Simulation summary

Q: What does RPBE//r2SCAN+rVV10 give for the reconstructed fluorinated rutile TiO2(110) surface with terminal and bridging F, after adsorption of 5.2 HF/nm² (A = 1.15 nm² per surface cell) (remark: a rebuilt layer, which a real surface needn't reach; sensitive to the slab's thickness)?
A: The shift of the vacuum level from the unmodified surface (against the potential deep in the slab) is -0.04 eV.

Task: estimate the RPBE//rev-vdW-DF2 result for SiCl3OC(CH3)(CHC(CH3)(O))* → SiCl2OC(CH3)(CHC(CH3)(O))* + Cl* on Si-terminated CoSi2(111) (remark: not checked against measurements; a lower, chelated state may have been missed).
Answer: reaction energy (each species adsorbed separately) -0.51 eV

Q: What does DFT-r2SCAN give for F trapped at a vacancy of Al in RuAl in Pm-3m (F next to 2 Al and 2 Ru, one Ru atom moved from its own site to a site of Al) (remark: not checked against measurements; the lone vacancy reconstructs, with one Ru atom moved from its own site to a site of Al)?
A: The binding energy of interstitial F to the vacancy (positive if they attract, without zero-point energy) is 3.09 eV and the binding energy of interstitial F to the vacancy (positive if they attract, with zero-point energy) is 3.12 eV.

Q: What does RPBE at r2SCAN's lattice give for Al_Zn–N_O in wurtzite zinc oxide (charge 0, Cs symmetry, local vibrational mode: the highest of 9, shared by the defect's Al and N) (remark: its lab check passed, but had no case like this)?
A: The harmonic wavenumber is 806 cm-1.